First-principles data

[SevenNet-l3i5 (machine-learned potential)] PbHfO3 (lead hafnium oxide) in Ima2, neutral O vacancy (2-fold site), 30-atom cell, μi = μi(pure element) (remark: doubtful): formation energy = 4.2 eV
[AM05] Mg5Ta3N8 (magnesium tantalum nitride) in R-3m, neutral Mg vacancy (site 2 of 3), 32-atom cell, μi = μi(pure element) (remark: doubtful: it includes the strain energy of another functional's geometry): formation energy = 3.3 eV
[r2SCAN+rVV10] Zr5V2C2N5 in P1, neutral N vacancy (site 2 of 5), 28-atom cell, μi = μi(pure element) (remark: doubtful: the cells may differ in a second way, such as a distortion that only some of them made, so their differences needn't come from the stated change): formation energy = 3.0 eV
[HSE06] Ca-Cu-In compound CaCu4In in F-43m, neutral In-on-Cu antisite defect, 24-atom cell, μi = μi(pure element) (remark: doubtful: it includes the strain energy of another functional's geometry): formation energy = 0.1 eV